Within r²SCAN+rVV10, altaite (PbTe) is found to have a density of 8.13 g/cm³, an energy above competing phases of -282 meV/atom and a cohesive energy of 3.29 eV/atom. In the lab, it shows a density of 8.16 g/cm³ (altaite, 293 K) and a cohesive energy of 465 kJ/mol, or 2.41 eV per atom (heats of formation). YCu6Ge2 (space group P4/mmm) was studied in r2SCAN meta-GGA, where its density equals 7.86 g/cm³, its energy above competing phases equals 56 meV/atom, its cohesive energy equals 4.17 eV/atom and its states at Fermi level equals 0.34 per eV per atom. ScHf3 (space group P63/mmc) was studied in r2SCAN meta-GGA, where its density equals 10.69 g/cm³, its energy above competing phases equals 13 meV/atom, its cohesive energy equals 5.82 eV/atom and its states at Fermi level equals 0.62 per eV per atom. Within r2SCAN meta-GGA, Ni2As (space group No. 36) is found to have a density of 8.72 g/cm³, an energy above competing phases of 10 meV/atom, a cohesive energy of 4.30 eV/atom and a states at Fermi level of 0.34 per eV per atom.